Simulation summary

When the gas-phase reaction In(OMe)3 → InH(OMe)2 + HCHO is calculated with transition-state theory on CCSD(T)//PBE0-D3(BJ) (remark: not checked against measurements), the log10 of the high-pressure rate constant in s⁻¹ (200 °C) is -2.8, the log10 of the high-pressure rate constant in s⁻¹ (300 °C) is 0.0 and the log10 of the high-pressure rate constant in s⁻¹ (400 °C) is 2.0.
When the reaction Al(CH3CH(CH2)CH3)* → Al* + CH3CH(CH2)CH3* on Al/Sc-terminated Al3Sc(111) precovered with 13.8 Al per nm² (surface cell area 1.16 nm²) is calculated with optB88-vdW//rev-vdW-DF2 (remark: the same calculation in rev-vdW-DF2 missed its lab check on clean surfaces' barriers), the activation barrier from the adsorbed reactant is 0.83 eV, the reverse activation barrier from the separately adsorbed products is 0.43 eV and the energy of the transition state less that on the clean surface, both relative to the gas is -0.10 eV.